Simulation summary

Q: What does DFT (r2SCAN) give for an In atom (bonded to 5 O; to 6 O without the defect; 2.37 Å from the defect) at an O vacancy (charge +2; the missing O was bonded to 2 In and 2 Zn; nearest metals In at 2.4 Å, Zn at 2.4 Å, In at 2.4 Å, Zn at 2.5 Å and Zn at 3.2 Å) in amorphous InGaZnO4 cooled from the melt at 270 K/ps (remark: not checked against measurements; a learned potential made the glass; without the cell's charged background, about 0.2 eV higher per unit of positive charge; with the core hole its sign may differ)?
A: The initial-state In 1s binding-energy shift (relative to its element's mean in the defect-free film) is 0.00 eV and the initial-state In 1s binding-energy shift (relative to the same atom without the defect) is -0.07 eV.